Simulation summary

1. In on Al's site near the interface of amorphous Al2O3 on amorphous InGaZn4O7, 0.2 Å into the amorphous InGaZn4O7 from interface 1, at a site bonded to 5 O: HSE06 (remark: one site in one model; shallow levels aren't counted) stable charge across the gap of amorphous InGaZn4O7 0.00 e
2. substitutional Al on an Zn site with added H near the amorphous HfO<sub>2</sub>/amorphous InGaZn<sub>4</sub>O<sub>7</sub> interface, 2.3 angstroms inside the InGaZn<sub>4</sub>O<sub>7</sub> (amorphous) from interface 1: HSE06 (remark: one site in one model; shallow levels aren't counted) stable charge across the gap of amorphous InGaZn4O7 2 e